Computed values

- monoclinic aluminum thiophosphate in C2/m, no. 12, two-dimensional crystal, 2-layer-thick film: rVV10 calculated direct band gap 1.931 eV